We ran DFT-PBEsol on La2Ni4ZnGa3 intermetallic (space group P-4m2, no. 115) (under uniaxial strain of -2.4% in the [110] direction) and found that its volume per atom is 16.8 A^3/atom.

We ran PBEsol+DMFT on Mn3Sn intermetallic (space group P6_3/mmc, no. 194) (at 2 GPa) and found that its largest persistent d-electron local moment in the paramagnet is 1.965 μB and its maximum instantaneous local moment of a d shell is 2.654 μB.

We ran DFT-PBEsol on Mg2Ir2Ga3 intermetallic (space group C2/m, no. 12) ((001)-plane biaxial strain: +2.4%) and found that its volume per atom is 17.1 A^3/atom.

We ran AM05 on Nb3Cr (space group C2/m) and found that its D(E) averaged from about 0.2 eV below to about 0.2 eV above EF is 1.008 states/eV per atom and its mean Fermi velocity ⟨vF⟩ is 4.154 10⁵ m/s.

When InB3N2As2 (space group Pmm2) is calculated with rev-vdW-DF2, the formation enthalpy is 0.36 eV per atom.

We ran DFT (LDA) on rubidium gallium telluride (RbGaTe2) (space group Ama2, no. 40) and found that its directionally averaged hole effective mass (harmonic mean) is 0.807 mₑ.

We ran PET-MAD-S 1.6 (machine-learned potential) on Y3Hg2Al7 (space group R-3m) and found that its elastic stiffness constant C44 is 24.57 GPa, its ν (Hill average) is 0.321, its longitudinal acoustic velocity (polycrystalline average) is 4.583 km/s, its transverse sound velocity vt of the polycrystalline aggregate is 2.351 km/s and its Debye temperature derived from elastic moduli is 288.2 K.

We ran MACE-MPA-0 (machine-learned potential) on lead magnesium tin sulfide (PbMgSn2S4) (space group Cmmm, no. 65) (keeping the PbMgSn2Se4 lattice) and found that its B0 is 31 GPa.